[r2SCAN] hexagonal MoAs (P-6m2): E_f = -0.27 eV/atom
[r2SCAN] orthorhombic Ti3AsN (Cmcm): E_f = -1.40 eV/atom
[r2SCAN] monoclinic TlSr2BiO6 (C2/m): E_f = -1.85 eV/atom
[r2SCAN] hexagonal Zr6CoBi2 (P-62m): E_f = -0.40 eV/atom